DFT results

We ran DFT-PBEsol on orthorhombic Ga₅PAs₃Sb (Imm2) (remark: without LO-TO splitting) and found that its highest phonon wavenumber at q = 0 (without LO–TO splitting) is 339 1/cm. When orthorhombic AgCuNiSn (Ama2) is calculated with DFT-HSE06, the N(E) within ~0.4 eV of EF is 0.309 states/eV per atom. When the (001) surface plane of orthorhombic UMoC₂ (Pnma) (5.5 Å thick film) is calculated with rVV10, the N(E) within ~0.2 eV of EF is 1.252 states/eV per atom. When the (010) surface of Ag3BrI2 (Imm2) (20.2 Å film) is calculated with DFT-r2SCAN, the calculated band gap Eg is 1.91 eV. When Sb_{Zn} (site 2 of 3) in 6H-zinc sulphide (1-in-18 replacement) is calculated with CAM-B3LYP, the calculated largest spacing between adjacent energy levels near the Fermi level is 4.110 eV, the calculated energy gap between occupied and unoccupied states is 4.110 eV, the total spin moment per cell is 1 μ_B and the largest local magnetic moment (spin contribution) is 0.390 μ_B. When undoped ZnS (6H, P63mc) is measured, the band gap is 3.84 eV. When the (001) surface plane of orthorhombic trinickel aluminide (Pmmn) (12.8 Å thick film) is calculated with DFT-PBEsol, the work function φ is 4.88 eV. When W5GeSi9 (I4mm) is calculated with DFT-r2SCAN, the N(E) within ~0.4 eV of EF is 0.110 states/eV per atom. We ran DFT-PBEsol on a (110) film of TiVO4 (about 14 Å thick ({112} on the underlying tetragonal axes)) and found that its work function φ is 5.13 eV. When the (112̄0) surface plane of rhombohedral Cr₂RhN (R3m) (8.0 Å thick film) is calculated with MACE-MPA-0 (machine-learned potential), the E_surf is 2.41 J m-2. We ran DFT-r2SCAN on Ni_{Hg} in stannite Cu₂HgGeS₄ (1-in-4 replacement) (remark: doubtful: the moment doesn't fit the electron count, so bands are partly filled on this k-mesh) and found that its total spin moment per cell is 1.538 μ_B and its largest local magnetic moment (spin contribution) is 1.069 μ_B. When tetragonal SnGe₂SiSe₈ (P4̄) is calculated with DFT-HSE06, the calculated largest spacing between adjacent energy levels near the Fermi level is 2.682 eV and the calculated energy gap between occupied and unoccupied states is 2.682 eV. We ran DFT-PBEsol on Cᵢ⁰ in monoclinic YCu₄Ga₈ (C2/m) (26-atom simulation cell, with respect to the elemental phases) and found that its defect formation enthalpy ΔHf is 2.31 eV.